Crystal & Space group & System & Theory & Remark & Harmonic yttrium–nitrogen stretch constant for the 3 closest nitrogen atoms [eV/Å²] & Spring constant along the line from yttrium to the 4th closest nitrogen atom [eV/Å²] \\
\hline
wurtzite InN & P63mc & Y on In's site, neutral & GGA-PBEsol & the host's gap nearly or wholly closes in this functional & 7.9 & 7.2 \\